Relaxed structures from a DFT study of the reaction O-W(NtBu)2(NMe2)* + NH2 → O-W(NtBu)2(NMeCH2)* + NH3 (hydrogen abstraction by a radical; following O-H* + W(NtBu)2(NMe2)2 → O-W(NtBu)2(NMe2)* + HNMe2; the grafted W is bonded to one O of the surface) on α-cristobalite SiO2(101) with 4.9 single silanols per nm²

They can include metastable forms, forms that only their symmetry keeps from distorting, and reference structures, such as a clean host or a free molecule. Many lattices were held, and may come from another functional. Learned potentials proposed many of the starting structures, and made any amorphous part.

A slab (10 C, 41 H, 4 N, 64 O, 32 Si and 1 W atoms, net moment 1 μB), relaxed in r2SCAN+rVV10 with the first 40 atoms held:
152
Lattice="12.8567 0 0 -2.0524 12.6918 0 0 0 27.5" pbc="T T F"
H 7.08 2.814 6
H 3.353 5.987 6
H -0.375 9.16 6
H 8.755 12.333 6
H 1.73 0.184 6.474
H 10.859 3.357 6.474
H 7.132 6.53 6.474
H 3.405 9.703 6.474
O 5.86 1.102 7.332
O 2.133 4.275 7.332
O 11.262 7.448 7.332
O 7.535 10.621 7.332
Si 6.589 2.542 7.355
Si 2.862 5.715 7.355
Si -0.866 8.888 7.355
Si 8.264 12.061 7.355
Si 2.254 0.294 7.843
O 9.266 0.518 7.774
Si 11.383 3.467 7.843
O 5.539 3.691 7.774
Si 7.656 6.64 7.843
O 1.812 6.864 7.774
Si 3.929 9.813 7.843
O 10.942 10.037 7.774
O 0 2.816 7.898
O 9.129 5.989 7.898
O 5.402 9.162 7.898
O 1.675 12.335 7.898
Si 5.232 0.017 8.345
O 2.383 1.84 8.29
Si 1.505 3.19 8.345
O 11.512 5.013 8.29
Si 10.634 6.363 8.345
O 7.785 8.186 8.29
Si 6.907 9.536 8.345
O 4.058 11.358 8.29
O 7.806 2.577 8.414
O 4.078 5.75 8.414
O 0.351 8.923 8.414
O 9.48 12.096 8.414
Si 10.774 11.238 8.849
Si 9.108 1.719 8.855
O 10.409 2.678 8.866
Si 5.378 4.892 8.856
O 6.682 5.847 8.866
Si 1.651 8.066 8.854
O 2.955 9.02 8.866
O -0.774 12.187 8.869
O 5.242 0.651 9.835
O 1.524 3.836 9.819
O 10.669 7.002 9.825
O 6.946 10.175 9.822
O 10.511 10.66 10.334
O 8.941 1.149 10.358
O 5.188 4.327 10.36
O 1.46 7.498 10.357
O 0.122 2.119 11.234
O 9.223 5.308 11.218
O 5.5 8.484 11.215
O 1.757 11.656 11.217
Si 4.603 0.379 11.296
Si 0.873 3.557 11.262
Si 9.999 6.73 11.26
Si 6.278 9.908 11.259
O -0.171 4.741 11.612
O 8.966 7.923 11.601
O 5.251 11.103 11.595
O 3.594 1.58 11.691
Si 9.414 1.346 11.898
Si 5.668 4.523 11.896
Si 1.93 7.694 11.896
Si 11.044 10.823 11.851
O -0.344 10.169 11.962
O 7.145 3.918 12.131
O 3.41 7.099 12.135
O 10.892 0.748 12.155
O 9.52 2.911 12.293
O 5.782 6.087 12.292
O 2.028 9.252 12.311
Si 1.166 10.621 12.319
O -1.664 12.377 12.268
O 5.773 0.358 12.412
Si 12.451 1.088 12.379
O 2.044 3.604 12.368
Si 8.691 4.291 12.371
O 11.154 6.747 12.394
Si 4.958 7.472 12.367
O 7.437 9.92 12.388
Si -0.383 5.879 12.746
Si 8.747 9.046 12.749
O 8.359 0.555 12.828
Si 3.349 2.743 12.799
O 0.889 6.873 12.829
O 10.028 10.033 12.839
Si 5.061 12.212 12.766
O 4.634 3.731 12.853
O 1.246 11.354 13.742
O -0.14 1.769 13.839
O 8.912 5.011 13.823
O 5.166 8.198 13.817
H 0.79 1.782 14.122
H 6.077 8.219 14.148
O 2.928 2.155 14.244
H 9.818 4.965 14.165
O -0.727 5.174 14.178
O 8.409 8.317 14.168
H 4.787 10.527 14.2
O 4.924 11.483 14.208
H -0.342 4.305 14.34
H 8.685 7.395 14.257
H 3.499 1.555 14.801
H 5.675 2.522 15.034
H 2.899 8.187 15.027
H 6.772 1.13 15.176
H 1.267 7.79 15.605
W 1.306 11.649 15.628
C 6.216 1.883 15.736
C 2.31 7.915 15.906
N 4.249 0.464 15.996
H 10.518 10.984 16.03
H -0.947 9.894 16.12
H 0.026 0.689 16.334
H 6.934 2.506 16.278
H 2.681 6.956 16.282
N -0.489 11.95 16.285
N 1.934 10.227 16.432
H 4.501 9.469 16.532
C -1.375 10.814 16.525
H 1.662 1.336 16.593
C 5.261 1.207 16.726
C 0.999 0.497 16.803
H 3.967 2.946 16.891
C 2.434 8.995 16.986
H 4.496 12.195 17.05
C 3.899 9.17 17.393
C 4.528 2.275 17.548
C 6.046 0.271 17.642
H -1.546 10.68 17.601
H 4.296 8.228 17.782
H 0.848 0.419 17.89
H 0.538 8.502 17.924
H 5.246 2.87 18.119
H 6.798 0.833 18.203
H 3.826 1.807 18.245
C 1.588 8.616 18.206
H 3.997 9.935 18.166
H 3.326 12.469 18.355
H 1.94 7.669 18.625
H 0.954 11.655 18.62
H 1.653 9.383 18.982
N 0.44 11.81 19.5
H 1.048 12.461 20.014

A slab (10 C, 41 H, 4 N, 64 O, 32 Si and 1 W atoms, net moment 1 μB), relaxed in r2SCAN+rVV10 with the first 40 atoms held:
152
Lattice="12.8567 0 0 -2.0524 12.6918 0 0 0 27.5" pbc="T T F"
H 7.08 2.814 6
H 3.353 5.987 6
H -0.375 9.16 6
H 8.755 12.333 6
H 1.73 0.184 6.474
H 10.859 3.357 6.474
H 7.132 6.53 6.474
H 3.405 9.703 6.474
O 5.86 1.102 7.332
O 2.133 4.275 7.332
O 11.262 7.448 7.332
O 7.535 10.621 7.332
Si 6.589 2.542 7.355
Si 2.862 5.715 7.355
Si -0.866 8.888 7.355
Si 8.264 12.061 7.355
Si 2.254 0.294 7.843
O 9.266 0.518 7.774
Si 11.383 3.467 7.843
O 5.539 3.691 7.774
Si 7.656 6.64 7.843
O 1.812 6.864 7.774
Si 3.929 9.813 7.843
O 10.942 10.037 7.774
O 0 2.816 7.898
O 9.129 5.989 7.898
O 5.402 9.162 7.898
O 1.675 12.335 7.898
Si 5.232 0.017 8.345
O 2.383 1.84 8.29
Si 1.505 3.19 8.345
O 11.512 5.013 8.29
Si 10.634 6.363 8.345
O 7.785 8.186 8.29
Si 6.907 9.536 8.345
O 4.058 11.358 8.29
O 7.806 2.577 8.414
O 4.078 5.75 8.414
O 0.351 8.923 8.414
O 9.48 12.096 8.414
Si 9.106 1.72 8.852
O 10.41 2.674 8.867
Si 5.379 4.893 8.854
O 6.682 5.848 8.866
Si 1.651 8.065 8.853
O 2.954 9.019 8.867
Si 10.775 11.239 8.851
O -0.773 12.188 8.869
O 5.244 0.652 9.835
O 1.53 3.824 9.824
O 10.673 7 9.826
O 6.948 10.171 9.824
O 10.523 10.675 10.344
O 8.91 1.15 10.351
O 5.192 4.326 10.358
O 1.456 7.486 10.351
O 0.132 2.104 11.241
O 9.241 5.293 11.217
O 5.504 8.474 11.214
O 1.765 11.649 11.21
Si 4.608 0.376 11.296
Si 0.886 3.54 11.27
Si 10.011 6.718 11.263
Si 6.282 9.897 11.261
O -0.162 4.723 11.615
O 8.975 7.906 11.61
O 5.253 11.088 11.602
O 3.598 1.572 11.698
Si 9.406 1.333 11.882
Si 5.68 4.519 11.891
Si 1.933 7.676 11.888
Si 11.049 10.827 11.865
O -0.337 10.178 11.983
O 10.883 0.716 12.084
O 7.157 3.91 12.121
O 3.414 7.079 12.12
O 9.529 2.892 12.294
O 5.795 6.082 12.294
O 2.035 9.235 12.297
Si 1.186 10.611 12.313
O -1.668 12.375 12.316
O 5.778 0.35 12.411
Si 12.427 1.08 12.373
O 2.053 3.589 12.381
Si 8.703 4.276 12.368
O 11.166 6.733 12.396
Si 4.959 7.46 12.362
O 7.442 9.903 12.39
Si -0.373 5.86 12.749
O 8.365 0.542 12.829
Si 3.364 2.736 12.81
O 4.647 3.729 12.848
O 0.898 6.858 12.83
Si 8.754 9.033 12.753
O 10.032 10.025 12.842
Si 5.064 12.203 12.767
O 1.309 11.332 13.739
O -0.258 1.789 13.832
O 8.92 4.996 13.822
O 5.151 8.186 13.815
H 9.827 4.956 14.161
O -0.709 5.148 14.178
H 6.058 8.202 14.155
O 8.426 8.309 14.177
H 4.796 10.518 14.194
O 4.922 11.476 14.21
H 0.577 1.622 14.296
O 2.991 2.155 14.265
H -0.376 4.248 14.294
H 8.689 7.382 14.258
H 3.59 1.565 14.8
H 2.728 8.123 15.042
H 6.822 1.248 15.099
H 5.698 2.623 15.093
W 1.412 11.655 15.619
C 6.277 1.951 15.731
H 1.156 7.809 15.807
H 10.586 11.037 15.781
H -0.872 9.961 15.922
N 4.359 0.468 15.973
C 2.23 7.899 15.989
N -0.45 12.016 16.184
H 7.009 2.551 16.28
H 4.538 9.362 16.307
C -1.344 10.855 16.333
H 2.603 6.937 16.352
C 1.053 0.522 16.503
H 1.669 1.41 16.459
N 2.005 10.242 16.47
C 5.375 1.197 16.713
H 0.011 0.563 16.798
H 4.66 12.204 16.904
H 4.028 2.877 17.016
C 2.517 9.007 17.01
C 4.025 9.131 17.243
H -1.56 10.69 17.392
C 6.208 0.231 17.553
C 4.639 2.195 17.616
H 4.423 8.187 17.628
H 4.242 9.922 17.963
H 6.961 0.777 18.128
H 5.357 2.788 18.188
H 0.72 8.683 18.19
H 3.513 12.374 18.249
H 3.987 1.664 18.315
C 1.803 8.711 18.332
H 2.129 7.744 18.726
H 0.749 11.377 18.671
H 2.034 9.479 19.074
H -0.172 12.642 19.101
N 0.058 11.685 19.35
H 0.525 11.719 20.25

A slab (10 C, 38 H, 3 N, 64 O, 32 Si and 1 W atoms, net moment 1 μB), relaxed in r2SCAN+rVV10 with the first 40 atoms held:
148
Lattice="12.8567 0 0 -2.0524 12.6918 0 0 0 27.5" pbc="T T F"
H 7.08 2.814 6
H 3.353 5.987 6
H -0.375 9.16 6
H 8.755 12.333 6
H 1.73 0.184 6.474
H 10.859 3.357 6.474
H 7.132 6.53 6.474
H 3.405 9.703 6.474
O 5.86 1.102 7.332
O 2.133 4.275 7.332
O 11.262 7.448 7.332
O 7.535 10.621 7.332
Si 6.589 2.542 7.355
Si 2.862 5.715 7.355
Si -0.866 8.888 7.355
Si 8.264 12.061 7.355
Si 2.254 0.295 7.843
O 9.267 0.518 7.773
Si 11.383 3.467 7.843
O 5.539 3.691 7.773
Si 7.656 6.64 7.843
O 1.812 6.864 7.773
Si 3.929 9.813 7.843
O 10.941 10.037 7.773
O 0 2.816 7.898
O 9.129 5.989 7.898
O 5.402 9.162 7.898
O 1.675 12.335 7.898
Si 5.232 0.017 8.345
O 2.383 1.84 8.29
Si 1.505 3.19 8.345
O 11.512 5.013 8.29
Si 10.634 6.363 8.345
O 7.785 8.186 8.29
Si 6.907 9.536 8.345
O 4.058 11.358 8.29
O 7.806 2.577 8.414
O 4.078 5.75 8.414
O 0.351 8.923 8.414
O 9.481 12.096 8.414
Si 10.775 11.239 8.85
Si 9.106 1.72 8.852
O 10.409 2.675 8.866
Si 5.379 4.892 8.854
O 6.682 5.848 8.866
Si 1.651 8.065 8.853
O 2.955 9.019 8.866
O -0.773 12.188 8.868
O 5.245 0.656 9.833
O 1.529 3.821 9.825
O 10.675 7.001 9.825
O 6.944 10.168 9.827
O 10.523 10.674 10.342
O 8.915 1.15 10.35
O 5.194 4.324 10.357
O 1.456 7.49 10.353
O 9.236 5.297 11.212
O 5.498 8.478 11.226
O 1.763 11.649 11.193
Si 4.605 0.376 11.291
O 0.124 2.11 11.25
Si 0.885 3.542 11.273
Si 10.008 6.721 11.26
Si 6.279 9.899 11.266
O -0.158 4.732 11.614
O 8.973 7.911 11.602
O 5.255 11.094 11.608
O 3.594 1.571 11.694
Si 9.406 1.338 11.882
Si 5.677 4.518 11.892
Si 1.93 7.683 11.89
Si 11.05 10.828 11.863
O -0.337 10.179 11.982
O 10.881 0.718 12.095
O 7.156 3.913 12.123
O 3.408 7.079 12.123
O 9.532 2.899 12.288
O 5.789 6.081 12.292
O 2.036 9.243 12.296
Si 1.186 10.619 12.306
O -1.669 12.376 12.314
O 5.773 0.348 12.409
Si 12.425 1.08 12.381
O 2.052 3.587 12.383
Si 8.703 4.281 12.365
O 11.161 6.735 12.396
Si 4.953 7.459 12.369
O 7.442 9.903 12.392
Si -0.375 5.867 12.749
O 8.358 0.556 12.828
Si 3.362 2.732 12.811
O 4.646 3.725 12.847
O 0.891 6.87 12.831
Si 8.755 9.032 12.75
O 10.032 10.026 12.84
Si 5.063 12.211 12.77
O 1.307 11.361 13.721
O -0.255 1.78 13.844
O 8.924 5.002 13.817
O 5.136 8.175 13.827
H 9.83 4.956 14.157
O -0.711 5.154 14.178
H 8.685 7.372 14.242
H 6.043 8.213 14.164
O 8.436 8.303 14.173
H 4.723 10.557 14.226
O 4.938 11.498 14.222
H 0.587 1.629 14.299
O 2.987 2.149 14.265
H -0.364 4.262 14.303
H 3.58 1.561 14.804
H 6.805 1.237 15.139
H 5.681 2.614 15.139
H 2.78 8.012 15.122
H 10.623 11.102 15.466
W 1.387 11.65 15.609
H 1.138 7.758 15.746
C 6.259 1.936 15.774
H -0.889 9.99 15.768
N 4.341 0.449 15.999
C 2.192 7.838 16.026
C -1.399 10.882 16.139
N -0.474 12.023 16.173
H 6.988 2.532 16.331
N 1.962 10.203 16.41
H 2.507 6.885 16.462
H 4.481 9.29 16.481
C 1.043 0.501 16.604
C 5.35 1.177 16.747
H 1.677 1.373 16.672
H 0.003 0.526 16.91
H 4.628 12.178 16.939
H 4.006 2.858 17.049
C 2.406 8.98 17.025
H 11.07 10.671 17.141
C 3.891 9.091 17.38
C 6.178 0.207 17.588
C 4.609 2.171 17.65
H 4.244 8.156 17.823
H 0.513 8.665 18.038
H 4.059 9.903 18.091
H 6.932 0.75 18.165
H 5.326 2.759 18.23
H 3.951 1.64 18.342
C 1.574 8.746 18.29
H 3.48 12.352 18.281
H 1.885 7.821 18.783
H 1.702 9.576 18.989

A slab (10 C, 38 H, 3 N, 64 O, 32 Si and 1 W atoms, net moment 1 μB), relaxed in r2SCAN+rVV10 with the first 40 atoms held:
148
Lattice="12.8567 0 0 -2.0524 12.6918 0 0 0 27.5" pbc="T T F"
H 7.08 2.814 6
H 3.353 5.987 6
H -0.375 9.16 6
H 8.755 12.333 6
H 1.73 0.184 6.474
H 10.859 3.357 6.474
H 7.132 6.53 6.474
H 3.405 9.703 6.474
O 5.86 1.102 7.332
O 2.133 4.275 7.332
O 11.262 7.448 7.332
O 7.535 10.621 7.332
Si 6.589 2.542 7.355
Si 2.862 5.715 7.355
Si -0.866 8.888 7.355
Si 8.264 12.061 7.355
Si 2.254 0.295 7.843
O 9.267 0.518 7.773
Si 11.383 3.467 7.843
O 5.539 3.691 7.773
Si 7.656 6.64 7.843
O 1.812 6.864 7.773
Si 3.929 9.813 7.843
O 10.941 10.037 7.773
O 0 2.816 7.898
O 9.129 5.989 7.898
O 5.402 9.162 7.898
O 1.675 12.335 7.898
Si 5.232 0.017 8.345
O 2.383 1.84 8.29
Si 1.505 3.19 8.345
O 11.512 5.013 8.29
Si 10.634 6.363 8.345
O 7.785 8.186 8.29
Si 6.907 9.536 8.345
O 4.058 11.358 8.29
O 7.806 2.577 8.414
O 4.078 5.75 8.414
O 0.351 8.923 8.414
O 9.481 12.096 8.414
Si 5.379 4.893 8.85
Si 9.106 1.719 8.856
O 10.408 2.676 8.866
O 6.681 5.85 8.865
Si 1.651 8.064 8.852
O 2.953 9.021 8.865
Si 10.78 11.238 8.853
O -0.775 12.194 8.866
O 5.231 0.681 9.814
O 1.521 3.823 9.827
O 10.662 7.002 9.825
O 6.915 10.192 9.821
O 5.196 4.311 10.345
O 1.465 7.466 10.342
O 10.581 10.655 10.348
O 8.921 1.15 10.36
O 9.205 5.332 11.237
O 5.456 8.531 11.223
O 1.723 11.723 11.223
Si 4.556 0.451 11.261
O 0.058 2.172 11.262
Si 0.848 3.587 11.27
Si 9.984 6.754 11.261
Si 6.248 9.944 11.265
O 3.555 1.665 11.618
O -0.169 4.805 11.587
O 8.958 7.958 11.583
O 5.225 11.138 11.633
Si 9.39 1.353 11.9
Si 5.665 4.544 11.876
Si 1.934 7.705 11.875
Si 11.072 10.857 11.881
O 7.132 3.928 12.148
O 3.404 7.091 12.146
O -0.313 10.245 12.112
O 10.86 0.747 12.16
O 5.798 6.115 12.224
O 2.06 9.274 12.206
O 9.501 2.919 12.288
O -1.678 12.423 12.259
O 5.747 0.487 12.357
Si 12.413 1.115 12.394
O 1.997 3.623 12.405
Si 8.679 4.303 12.383
O 11.136 6.783 12.399
Si 4.951 7.482 12.358
O 7.419 9.952 12.384
Si 1.237 10.659 12.357
Si -0.389 5.925 12.739
Si 8.737 9.081 12.732
Si 4.983 12.294 12.743
O 8.335 0.561 12.843
Si 3.333 2.784 12.78
O 4.603 3.793 12.832
O 0.876 6.93 12.829
O 10.017 10.066 12.832
O 8.91 5.008 13.84
O 5.203 8.154 13.824
O 1.529 11.313 13.783
O -0.202 1.776 13.865
H 6.126 8.139 14.122
O 8.386 8.344 14.147
H 0.692 1.671 14.226
O 3.017 2.131 14.219
H 9.821 4.967 14.169
O -0.728 5.2 14.16
O 4.596 11.62 14.187
H -0.321 4.34 14.323
H 8.711 7.441 14.258
H 4.893 10.72 14.373
H 6.084 2.742 14.633
H 3.71 1.624 14.728
H 7.311 1.549 15.102
C 6.628 2.314 15.478
W 2.244 11.736 15.547
H -0.654 10.121 15.698
N 4.816 0.735 15.843
H 3.532 7.901 15.83
H 7.224 3.109 15.938
H 5.539 9.402 16.045
H 4.2 3.316 16.288
N 3.068 10.462 16.437
N 0.462 11.763 16.414
H 2.165 1.136 16.509
C 5.661 1.713 16.504
C -0.18 10.462 16.626
C 1.76 0.151 16.687
C 3.302 8.095 16.879
H 0.568 9.726 16.921
H 2.226 7.977 17.03
H 0.776 0.013 17.12
C 4.763 2.816 17.081
C 5.264 9.644 17.074
H 7.075 0.246 17.223
C 3.75 9.509 17.269
H 5.593 10.661 17.299
H -0.943 10.541 17.405
H 3.817 7.349 17.493
C 6.448 1.043 17.631
H 5.373 3.564 17.595
H 5.795 8.95 17.733
H 4.054 2.394 17.799
H 7.088 1.769 18.14
H 5.764 0.603 18.362
C 3.39 9.798 18.732
H 2.308 9.736 18.877
H 3.717 10.802 19.011
H 3.871 9.073 19.395

A slab (10 C, 38 H, 3 N, 64 O, 32 Si and 1 W atoms, net moment 1 μB), relaxed in r2SCAN+rVV10 with the first 40 atoms held:
148
Lattice="12.8567 0 0 -2.0524 12.6918 0 0 0 27.5" pbc="T T F"
H 7.08 2.814 6
H 3.353 5.987 6
H -0.375 9.16 6
H 8.755 12.333 6
H 1.73 0.184 6.474
H 10.859 3.357 6.474
H 7.132 6.53 6.474
H 3.405 9.703 6.474
O 5.86 1.102 7.332
O 2.133 4.275 7.332
O 11.262 7.448 7.332
O 7.535 10.621 7.332
Si 6.589 2.542 7.355
Si 2.862 5.715 7.355
Si -0.866 8.888 7.355
Si 8.264 12.061 7.355
Si 2.254 0.295 7.843
O 9.267 0.518 7.773
Si 11.383 3.467 7.843
O 5.539 3.691 7.773
Si 7.656 6.64 7.843
O 1.812 6.864 7.773
Si 3.929 9.813 7.843
O 10.941 10.037 7.773
O 0 2.816 7.898
O 9.129 5.989 7.898
O 5.402 9.162 7.898
O 1.675 12.335 7.898
Si 5.232 0.017 8.345
O 2.383 1.84 8.29
Si 1.505 3.19 8.345
O 11.512 5.013 8.29
Si 10.634 6.363 8.345
O 7.785 8.186 8.29
Si 6.907 9.536 8.345
O 4.058 11.358 8.29
O 7.806 2.577 8.414
O 4.078 5.75 8.414
O 0.351 8.923 8.414
O 9.481 12.096 8.414
Si 10.774 11.237 8.849
Si 9.109 1.72 8.854
O 10.409 2.678 8.865
Si 5.378 4.892 8.854
O 6.682 5.847 8.866
Si 1.65 8.066 8.854
O 2.955 9.019 8.866
O -0.774 12.187 8.868
O 5.238 0.646 9.837
O 1.527 3.834 9.82
O 10.67 7.001 9.825
O 6.939 10.174 9.824
O 10.515 10.66 10.334
O 8.944 1.15 10.358
O 5.189 4.323 10.356
O 1.457 7.497 10.357
O 0.116 2.12 11.228
O 9.212 5.315 11.216
O 5.484 8.494 11.222
O 1.753 11.659 11.24
Si 4.599 0.382 11.299
Si 0.87 3.556 11.261
Si 9.994 6.734 11.258
Si 6.27 9.913 11.262
O -0.173 4.743 11.607
O 8.965 7.929 11.595
O 5.248 11.113 11.599
O 3.592 1.588 11.684
Si 9.414 1.354 11.897
Si 5.666 4.527 11.892
Si 1.924 7.691 11.897
Si 11.043 10.823 11.854
O -0.346 10.17 11.972
O 7.14 3.918 12.135
O 3.402 7.089 12.134
O 10.89 0.754 12.163
O 9.521 2.919 12.288
O 5.782 6.092 12.28
O 2.027 9.248 12.314
Si 1.164 10.617 12.338
O -1.665 12.379 12.267
O 5.771 0.37 12.412
Si 12.451 1.091 12.376
O 2.032 3.595 12.379
Si 8.686 4.296 12.37
O 11.147 6.743 12.395
Si 4.948 7.471 12.366
O 7.429 9.92 12.39
Si -0.388 5.876 12.745
Si 8.742 9.048 12.748
O 8.357 0.569 12.829
Si 3.348 2.745 12.798
O 4.624 3.744 12.848
O 0.882 6.873 12.831
O 10.02 10.038 12.837
Si 5.06 12.227 12.766
O -0.132 1.778 13.834
O 8.908 5.015 13.823
O 5.15 8.183 13.824
O 1.247 11.331 13.771
H 0.802 1.804 14.103
H 6.063 8.218 14.146
O 2.949 2.144 14.244
H 9.816 4.974 14.159
O -0.728 5.162 14.173
H 8.677 7.386 14.243
O 8.403 8.31 14.162
H 4.739 10.562 14.218
O 4.925 11.509 14.215
H -0.367 4.277 14.31
H 3.545 1.554 14.786
H 6.757 1.378 15.003
H 5.598 2.72 15.083
H 2.848 7.928 15.226
C 6.221 2.048 15.678
W 1.484 11.62 15.652
N 4.371 0.482 15.966
H 1.298 7.75 16.073
H 0.178 0.517 16.178
H 6.96 2.655 16.211
C 2.38 7.835 16.209
H 4.714 9.292 16.253
N 2.193 10.226 16.431
N -0.332 11.795 16.435
H 1.79 1.212 16.463
H -0.736 9.729 16.578
C 1.112 0.407 16.738
C 5.383 1.245 16.678
H 2.745 6.917 16.678
C -1.09 10.728 16.791
H 4.741 12.306 16.792
H 3.99 2.87 17.057
C 2.722 9.052 17.077
C 4.239 9.181 17.23
H 10.809 10.891 17.272
C 6.287 0.304 17.471
C 4.646 2.202 17.623
H 4.644 8.283 17.707
H 0.895 0.473 17.809
H 4.493 10.048 17.843
H 7.04 0.874 18.023
H 5.364 2.813 18.178
H 3.644 12.413 18.184
H 4.039 1.639 18.338
H 0.98 8.844 18.359
C 2.065 8.929 18.456
H 2.44 8.041 18.973
H 2.289 9.809 19.064

A slab (10 C, 38 H, 3 N, 64 O, 32 Si and 1 W atoms, net moment 1 μB), relaxed in r2SCAN+rVV10 with the first 40 atoms held:
148
Lattice="12.8567 0 0 -2.0524 12.6918 0 0 0 27.5" pbc="T T F"
H 7.08 2.814 6
H 3.353 5.987 6
H -0.375 9.16 6
H 8.755 12.333 6
H 1.73 0.184 6.474
H 10.859 3.357 6.474
H 7.132 6.53 6.474
H 3.405 9.703 6.474
O 5.86 1.102 7.332
O 2.133 4.275 7.332
O 11.262 7.448 7.332
O 7.535 10.621 7.332
Si 6.589 2.542 7.355
Si 2.862 5.715 7.355
Si -0.866 8.888 7.355
Si 8.264 12.061 7.355
Si 2.254 0.294 7.843
O 9.266 0.518 7.774
Si 11.383 3.467 7.843
O 5.539 3.691 7.774
Si 7.656 6.64 7.843
O 1.812 6.864 7.774
Si 3.929 9.813 7.843
O 10.942 10.037 7.774
O 0 2.816 7.898
O 9.129 5.989 7.898
O 5.402 9.162 7.898
O 1.675 12.335 7.898
Si 5.232 0.017 8.345
O 2.383 1.84 8.29
Si 1.505 3.19 8.345
O 11.512 5.013 8.29
Si 10.634 6.363 8.345
O 7.785 8.186 8.29
Si 6.907 9.536 8.345
O 4.058 11.358 8.29
O 7.806 2.577 8.414
O 4.078 5.75 8.414
O 0.351 8.923 8.414
O 9.48 12.096 8.414
Si 9.103 1.719 8.851
O 10.41 2.671 8.867
Si 5.38 4.893 8.854
O 6.682 5.849 8.866
Si 1.651 8.065 8.853
O 2.955 9.019 8.867
Si 10.775 11.24 8.852
O -0.773 12.187 8.869
O 5.249 0.657 9.833
O 1.532 3.805 9.833
O 10.681 6.999 9.826
O 6.952 10.167 9.826
O 8.883 1.147 10.344
O 10.525 10.685 10.349
O 5.199 4.326 10.356
O 1.456 7.486 10.351
O 9.282 5.26 11.21
O 5.522 8.454 11.212
O 1.783 11.635 11.183
Si 4.619 0.365 11.293
O 0.141 2.093 11.28
Si 0.908 3.522 11.29
Si 10.029 6.697 11.264
Si 6.294 9.879 11.264
O -0.138 4.711 11.629
O 8.977 7.869 11.617
O 5.259 11.062 11.614
O 3.606 1.55 11.714
Si 9.408 1.305 11.866
Si 5.7 4.508 11.887
Si 1.942 7.671 11.885
Si 11.053 10.818 11.871
O 10.883 0.669 12.009
O -0.327 10.179 11.974
O 7.181 3.903 12.1
O 3.424 7.07 12.105
O 9.546 2.86 12.297
O 5.807 6.069 12.301
O 2.043 9.231 12.296
Si 1.198 10.608 12.294
O 5.792 0.331 12.406
Si 12.405 1.059 12.383
O 2.083 3.575 12.391
Si 8.73 4.25 12.36
O 11.185 6.721 12.397
Si 4.968 7.445 12.359
O 7.457 9.88 12.39
O -1.68 12.356 12.364
O 8.378 0.515 12.828
Si 3.391 2.72 12.826
O 4.679 3.709 12.842
Si -0.354 5.851 12.757
O 0.913 6.855 12.832
Si 8.765 9.003 12.753
O 10.047 9.989 12.839
Si 5.072 12.183 12.773
O 1.327 11.357 13.708
O 12.511 1.786 13.835
O 8.942 4.973 13.813
O 5.142 8.175 13.813
H 9.845 4.927 14.159
O -0.688 5.145 14.19
H 6.045 8.195 14.162
O 8.443 8.285 14.182
H 4.768 10.51 14.208
O 4.931 11.462 14.22
O 3.058 2.164 14.295
H -0.339 4.253 14.315
H 8.686 7.352 14.252
H 0.175 1.351 14.534
H 3.628 1.539 14.806
H 2.702 7.986 15.067
H 6.806 1.098 15.241
H 5.71 2.497 15.187
H 10.537 10.991 15.468
H 1.05 7.7 15.648
W 1.324 11.603 15.596
C 6.254 1.818 15.848
H -0.973 9.913 15.859
N 4.302 0.37 16.037
C 2.097 7.781 15.952
N -0.561 11.972 16.096
C -1.484 10.83 16.155
C 0.932 0.487 16.382
H 1.57 1.361 16.421
H 6.977 2.408 16.419
H 2.412 6.819 16.368
N 1.829 10.131 16.397
H 4.359 9.246 16.492
H 12.767 0.514 16.749
C 5.304 1.088 16.804
H 3.987 2.798 17.048
C 2.279 8.897 16.987
H 4.548 12.071 17.046
H 10.986 10.706 17.172
C 3.756 9.015 17.373
C 6.091 0.111 17.676
C 4.558 2.107 17.674
H 4.11 8.071 17.796
H 0.372 8.532 17.958
H 3.901 9.807 18.111
C 1.427 8.618 18.23
H 6.838 0.647 18.269
H 5.271 2.686 18.269
H 3.868 1.597 18.352
H 3.366 12.272 18.355
H 1.741 7.682 18.701
H 1.534 9.428 18.955
